DFT results

crystal; method; remark; log10 of the compensating charge concentration in cm⁻³
WSe2, doped with 10^19.7 cm⁻³ Ta, grown at 1100 °C with anion share 0.3; HSE06 defect energies with mass action; an upper limit; 12
Ge, doped with 10^19.35 cm⁻³ Ga, grown at 800 °C; VASP (PBEsol with hybrid band edges); an upper limit; 12
beryllium-doped c-BN grown at 1700 °C (anion share 1) with a doping level of 10^18.7 cm⁻³; our DFT code (r2SCAN); an upper limit; 12
ZnTe doped to 10^17.5 cm⁻³ with nitrogen and grown at 320 °C in 10^0 bar of hydrogen with the anion chemical potential a fraction 0 of the way from the anion-poor to the anion-rich limit; VASP (PBEsol); an upper limit; 12
10^18 cm⁻³ Na-doped Cu2O from growth at 900 °C and anion share 1; our DFT code (r2SCAN); -; 16.23
4H-SiC crystal grown in hydrogen (10^−1 bar, 1550 °C, anion share 1) with Al incorporated at 10^17.8 cm⁻³; our DFT code (r2SCAN); "hydrogen from H2 or its compound with the anion, whichever gives it the lower chemical potential; an upper limit"; 12
solid solution of 15 mol% MoS2 in WS2, Nb-doped at a level of 10^20.7 cm⁻³, after growth at 1100 °C with anion share 0.65; VASP (PBEsol); an upper limit; 12
crystal of GaAs with germanium doping of 10^16.4 per cm³, thermally annealed at 350 °C following 900 °C growth at anion share 0 under hydrogen at 10^−3.5 bar; our DFT code (r2SCAN); an upper limit; 12